First-principles data

We ran DFT-PBEsol on a film with its surfaces parallel to the (100) planes of Sr4Sb2N (thickness ≈ 10 Å, indices referred to the ordered cell, As substituted for the outermost Sb) and found that its workfunction is 3.25 eV.

We ran DFT (LDA) on a free-standing 2D crystal of ZrWMoS6 (space group Cm) (number of layers: 2) and found that its electron affinity is 6.10 eV.

We ran DFT-PBEsol on Ir substituting for Te in α-TeO2 (space group P41212) (1 in 8) and found that its substitutional energy is 2.59 eV.

When neutral H in an interstitial position in KMnSbCl6 (space group P312) (27-atom simulation cell) is calculated with DFT-PBEsol, the computed maximum gap around the Fermi energy is 1.742 eV and the computed occupied-unoccupied gap is 1.742 eV.

We ran DFT-HSE06 on PbZrO3 (space group R3c) (remark: doubtful: two programs disagree under PBEsol) and found that its mean nearest-neighbour (NN) spacing is 2.110 Å.

We ran DFT-HSE06 on substitutional Bi on the Cd site in stannite-type Cu2CdSnTe4 (substituted fraction x = 1/4) and found that its computed maximum gap around the Fermi energy is 0.396 eV and its computed occupied-unoccupied gap is 0.000 eV.

We ran DFT-HSE06 on the (100) surface of Cd5STe4 (space group I-4m2) (9.0 Å film) and found that its electron affinity is 3.77 eV.

We ran DFT-r2SCAN on a neutral vacant O site (site 1 of 2) in WPO4F (space group C2/c) (28-atom simulation cell) and found that its average outward movement of the atoms coordinating the defect site is -0.622 Å and its maximum host-atom displacement is 0.844 Å.